ZnO with Li impurities at 10^16.65 cm⁻³, grown at 1300 °C under conditions corresponding to 1 on a scale from anion-poor (0) to anion-rich (1) / r2SCAN / Fermi energy ε_F at a temperature of 300 K 0.194 eV / acceptor ionization energy 0.234 eV / solid solubility as log10(atoms/cm³) 21.21 / thermodynamic supersaturation -2.09 eV
GaN with Mg impurities at 10^16 cm⁻³, grown at 1300 °C under conditions corresponding to 0 on a scale from anion-poor (0) to anion-rich (1) / r2SCAN / Fermi energy ε_F at a temperature of 300 K 1.98 eV / acceptor ionization energy 0.218 eV